formula	symmetry	functional	remark	result
Cr6Ni16Si7 G phase	-	DFT (r2SCAN)	-	max. atomic moment 3.31 μB; saturation magnetization 0.29 T; abs(P(E_F)) 13 %; lowest energy among non-FM spin configurations, referenced to FM -212 meV per magnetic atom
ZrAu2	I4/mmm, tetragonal	DFT (r2SCAN)	the magnetic order is undecided	max. atomic moment 0.22 μB; saturation magnetization 0.00 T; abs(P(E_F)) 0.00 %; lowest energy among non-FM spin configurations, referenced to FM -1 meV per magnetic atom
Ta63WN64	Fmmm, orthorhombic	DFT (r2SCAN)	the magnetic order is undecided	max. atomic moment 0.47 μB; saturation magnetization 0.01 T; abs(P(E_F)) 7 %
Ta3Co3C	Fd-3m	DFT (r2SCAN)	-	max. atomic moment 1.72 μB; saturation magnetization 0.55 T; abs(P(E_F)) 0.00 %; lowest energy among non-FM spin configurations, referenced to FM 24 meV per magnetic atom